First-principles data

WSnO5 (space group C2), +2% [010] uniaxial strain; M06-2X; calculated band-gap energy 7.0 eV
C10H6Te2 (space group P-1), -2.4% biaxial strain in the (001) plane; HSE06+D3; calculated minimum vertical band gap 2.827 eV; hole effective mass (harmonic mean over directions) 1.655 m₀
Pd3SeS5 (space group R3); PET-OMAD-S (machine-learned potential) (remark: doubtful: it includes the strain energy of another functional's geometry); E_form -0.3 eV per atom
magnesium germanium nitride (space group R-3m), -0.5% [1-100] uniaxial strain; PET-OMat-S+D3(BJ) (machine-learned potential); elastic strain energy 0.305 meV/atom; uniaxial tensile stress (negative in compression) -2.083 GPa